{"formula": "PtAgBi2", "sg": "P-3m1", "case": "(10-10) surface, 7.7 Å film", "xc": "r2SCAN", "density of states within about 0.2 eV of the Fermi level [states/eV per atom]": 0.398}
{"formula": "HfNb2Ge", "case": "(001) film, about 8 Å thick (on the ordered crystal's own axes), with Zr for the outermost Nb", "xc": "BEEF-vdW", "density of states within about 0.2 eV of the Fermi level [states/eV per atom]": 0.999}
{"formula": "V6Au", "sg": "R-3", "case": "(10-10) surface, 6.4 Å film", "xc": "r2SCAN", "density of states within about 0.2 eV of the Fermi level [states/eV per atom]": 1.171}
{"formula": "NiRu₂Mo", "case": "(100) film, ~8 Å thick ({11-20} of the parent hexagonal lattice)", "xc": "PBEsol", "density of states within about 0.2 eV of the Fermi level [states/eV per atom]": 1.234}